substitutional F at the O site in amorphous InGaZnO₄ quenched at 270 K/ps, O site with d(O–Ga) = 1.89 Å and d(O–Zn) = 2.04, 2.04, 2.10 Å in the defect-free cell, εF at CBM, μ = ½E(F₂) and ½E(O₂) by HSE06 (remark: a learned potential made the glass; not checked against measurements; one site in one model; may include the glass's own relaxation) → energy required to form the defect in charge state +1 -1.15 eV